First-principles data

r2SCAN+rVV10//rev-vdW-DF2 gives Si3H8* → SiH3SiH2SiH2* + H* on the Si-terminated tetragonal WSi2(112) surface with 4.8 CH3/nm² preadsorbed (periodic surface cell of 1.24 square nanometres) (remark: not checked against measurements) a reaction energy (each species adsorbed separately) of -0.10 eV.
PBE0-D3(BJ) on r2SCAN+rVV10 geometries predicts that the reaction Y-O + HCl → Y-Cl + H-O of one molecule with one Y-O bond in amorphous Y2O3 (lowest found in a search over such bonds) (remark: the same calculation in r2SCAN+rVV10 missed its lab check on reaction energies; a learned potential made the glass; the search is unsure in glasses with a metal; the attacked bond doesn't fully break; includes a lasting rearrangement of the glass; includes a settling of the glass itself) has a reaction energy (from the free gas and the empty glass, negative if favourable) of -2.43 eV.
optB88-vdW//rev-vdW-DF2 gives the reaction Ti(CH3)2(Cp)* → Ti(CH3)2* + (Cp)* on Si/Ti-terminated Ti5Si3(0001) (remark: this method puts whole depositions too far uphill; the program warned about an electronic state) a reaction energy (each species adsorbed separately) of -0.04 eV.
r2SCAN+rVV10//rev-vdW-DF2 gives the reaction Ta(N(CH3)2)5(NH)* → Ta(HN(CH3)2)(N(CH3)2)4N* on N-terminated ε-TaN(10-11) (remark: this method puts whole depositions too far uphill) a reaction energy (each species adsorbed separately) of -0.03 eV.
r2SCAN+rVV10//rev-vdW-DF2 predicts that the reaction Al(iPr-amd)Cl* → AlCl* + iPr-amd* on Al-terminated NiAl(100) (iPr-amd: N,N'-diisopropylacetamidinate) (remark: this method puts whole depositions too far uphill) has a reaction energy (each species adsorbed separately) of -0.25 eV.
r2SCAN+rVV10//rev-vdW-DF2 predicts that CH3CH(CH2)CH3 transfer from Al(CH3CH(CH2)CH3)3Cl* to the Al/Ru-terminated RuAl(110) surface to give Al(CH3CH(CH2)CH3)2Cl* and CH3CH(CH2)CH3* (remark: this method puts whole depositions too far uphill; the slab's lower magnetic state isn't used) has a reaction energy (each species adsorbed separately) of -1.69 eV.
rev-vdW-DF2 on r2SCAN+rVV10 geometries gives the reaction La-O + H2S → La-SH + H-O of one molecule with one La-O bond in vitreous La2Si2O7 (at a representative 2.51 Å La–O bond, with the attacked La coordinated by 8 O, and the leaving O by 1 Si and 3 La at 103°, 106° and 118° to that bond) (remark: the same calculation in r2SCAN+rVV10 missed its lab check on reaction energies; a learned potential made the glass; other bonds change too; the search is unsure in glasses with a metal; the molecule splits at another bond first; the attacked bond doesn't fully break; counted from a lower form of the glass) a reaction energy (from the free gas and the empty glass, negative if favourable) of 0.94 eV.
rev-vdW-DF2//r2SCAN+rVV10 gives the reaction NH2* + H* → NH3(g) (recombinative desorption) at two neighbouring top atoms (In-NH2 and In-H) on otherwise hydrogen-covered InN(0001) surface (H adatoms at 0.75 per surface atom, 1.30 nm² cell) (remark: not checked against measurements; the surface rearranged as it relaxed) a reaction energy (to the separated products) of 0.92 eV.
RPBE//r2SCAN+rVV10 predicts that the etch step (*Ge)3GeCl + F(g) → (*Ge)2GeClF + *Ge• (F• breaking the Ge-Ge back bond) on Cl-terminated Ge(111) (one Cl per surface Ge atom) (lateral cell size: 1.25 nm²) (remark: not checked against measurements) has a reaction energy (from the separated reactants to the product) of -1.99 eV.
r2SCAN+rVV10//rev-vdW-DF2 gives the reaction CH3Br* → CH3* + Br* on Si/Ti-terminated C54-TiSi2(131) (axes a < b < c) (remark: not checked against measurements) a reaction energy (each species adsorbed separately) of -1.86 eV.
r2SCAN+rVV10//rev-vdW-DF2 predicts that the reaction SiFI3* → SiFI2* + I* on Mo/Si-terminated tetragonal MoSi2(110) (remark: not checked against measurements) has a reaction energy (each species adsorbed separately) of -0.70 eV.
r2SCAN+rVV10//rev-vdW-DF2 predicts that the reaction Al(EtCp)(CH3)2* → Al(EtCp)(CH3)* + CH3* on Al-terminated Ni2Al3(10-11) (remark: this method puts whole depositions too far uphill; an adsorbate's ring lies on the surface, and has nearly left its metal) has a reaction energy (each species adsorbed separately) of -0.11 eV.